First-principles data

## MgCu26 [Fm-3m]
DFT (r2SCAN) results
magnetic moment per atom: 0.0 μB per atom

## AgMg26O27 [I4/mmm]
DFT (r2SCAN) results
remark: the magnetic order is undecided
magnetic moment per atom: 0.0 μB per atom

## HfAu2Zn [Fm-3m]
r²SCAN+rVV10 results
magnetic moment per atom: 0.0 μB per atom

## SrRhSn2 [Cmcm]
r²SCAN+rVV10 results
magnetic moment per atom: 0.0 μB per atom

## La2SbSe [P4/mmm]
r²SCAN+rVV10 results
magnetic moment per atom: 0.0 μB per atom